First-principles data

PW91 gives Cl_O in cesium peroxide (Immm, orthorhombic) (1 in 16) (remark: doubtful: it includes the strain energy of another functional's geometry) a substitution energy of -0.8 eV. r²SCAN gives Hg_Li (2-fold site) in lithium arsenide (P6/mmm, hexagonal) (1 in 24) (remark: doubtful: it includes the strain energy of another functional's geometry) a substitution energy of 1.4 eV. MACE-MPA-0 (machine-learned potential) predicts that Sc_Ti (site 2 of 3) in TiSiC2 (P3m1, trigonal) (1 in 9) has a substitution energy of 0.3 eV. revPBE gives Ga_Si in SnSi4Ge5 (I-4, tetragonal) (1 in 12) (remark: doubtful: it includes the strain energy of another functional's geometry) a substitution energy of 0.2 eV. revTPSS gives C substituting for N (site 1 of 2) in β-Si3N4 (P63/m) (1 in 16) (remark: doubtful: it includes the strain energy of another functional's geometry) a substitution energy of 3.3 eV. MACE-MPA-0 (machine-learned potential) gives Br substituting for S (site 2 of 3) in Cd2Zn2S3Se (P3m1) (1 in 12) a substitution energy of 0.3 eV. MACE-MPA-0 (machine-learned potential) gives Ga_Cd in SnCdSb2 (R3m, rhombohedral) (1 in 7) a substitution energy of -0.2 eV. r²SCAN predicts that Y_Zr in ZrHfC2 (R-3m, rhombohedral) (under +1% of biaxial strain in the (0001) plane ({111} on the underlying cubic axes), 1 in 8) has a substitution energy of 1.8 eV. optB88-vdW predicts that Br_S (site 1 of 2) in scandium sesquisulfide (C2/m, monoclinic) (1 in 18) (remark: doubtful: it includes the strain energy of another functional's geometry) has a substitution energy of 0.1 eV. PET-OMat-S (machine-learned potential) predicts that Au_Pb in MgPbSSe (R3m, rhombohedral) (1 in 7) has a substitution energy of 1.6 eV. GGA-PBEsol predicts that Ag_Ge in MgGePb2N4 (I-4, tetragonal) (1 in 4) has a substitution energy of 3.5 eV. GGA-PBE gives Sn_Ga in GaCuI4 (I-4, tetragonal) (1 in 5) a substitution energy of 0.9 eV. PET-OMat-S (machine-learned potential) gives Bi_Ta in Nb3Ta2C5 (R-3m, rhombohedral) (1 in 8) a substitution energy of 7.6 eV. DFT-LDA gives Pb substituting for Ba in Ba3W2O9 (R-3c) (1 in 6) a substitution energy of 4.7 eV. GGA-PBEsol gives W_Ti in cubic titanium monocarbide (1 in 16) a substitution energy of 0.9 eV. PET-OMat-S (machine-learned potential) gives Zn_Al in AlGaSb2 (R3m, rhombohedral) (1 in 7) a substitution energy of 0.3 eV. GGA-PBEsol predicts that Hf_Ti (site 3 of 3) in Al2Ta3Ti3C4 (P3m1, trigonal) (1 in 12) has a substitution energy of 0.2 eV. r²SCAN predicts that Se_P in molybdenum phosphide (P3m1, trigonal) (1 in 18) has a substitution energy of 1.4 eV. GGA-PBE predicts that Zn_In in InSc2N3 (P-3m1, trigonal) (1 in 6) (remark: doubtful) has a substitution energy of 0.8 eV. SevenNet-l3i5+D3(BJ) (machine-learned potential) predicts that C_N (site 2 of 4) in Ga5InN6 (R3, rhombohedral) (1 in 12) has a substitution energy of 2.6 eV. SevenNet-l3i5 (machine-learned potential) gives Sb substituting for Si (site 2 of 5) in Ge3Si5 (R3m) (1 in 20) a substitution energy of 0.8 eV. GGA-PBEsol predicts that Pb substituting for In in InBi (F-43m) (1 in 16) (remark: doubtful) has a substitution energy of 0.5 eV. GGA-PBE gives In substituting for Rh in RhO2 (P42/mnm) (1 in 8) a substitution energy of -0.4 eV. GGA-PBE predicts that Pb_In (site 5 of 6) in Al2In6N7As (Cm, monoclinic) (1 in 12) has a substitution energy of 1.9 eV. PBE+D3 gives Te_As (site 3 of 4) in Ga5As4Sb (Cm, monoclinic) (1 in 12) (remark: doubtful: it includes the strain energy of another functional's geometry) a substitution energy of 0.7 eV. r²SCAN gives Bi_Te (next to 3 Cd and 1 Mg) in CdMgTe2 (P3m1, trigonal) (1 in 18) a substitution energy of 2.3 eV. vdW-DF-cx predicts that Al substituting for Si (site 1 of 8) in GeSi4 (Cm) (1 in 24) (remark: doubtful: it includes the strain energy of another functional's geometry) has a substitution energy of 0.7 eV. r²SCAN predicts that Bi_Nb in niobium monoxide (Pm-3m, cubic) (1 in 12) has a substitution energy of 4.8 eV. SevenNet-0 (machine-learned potential) gives Ge_Si in CdNa2SiO4 (C2221, orthorhombic) (1 in 4) a substitution energy of 3.3 eV. r²SCAN predicts that Al substituting for Cd (site 1 of 3) in BeCd3Zn2S6 (P3m1) (1 in 9) has a substitution energy of 0.2 eV. GGA-PBE predicts that Cl_Se in selenium (P3121, trigonal) (under -0.8% of biaxial strain in the (0001) plane, 1 in 27) (remark: doubtful) has a substitution energy of 0.2 eV. GGA-PBE gives Ge_P (next to 3 Al and 1 In) in AlIn2P2As (P3m1, trigonal) (1 in 8) (remark: doubtful) a substitution energy of 1.5 eV.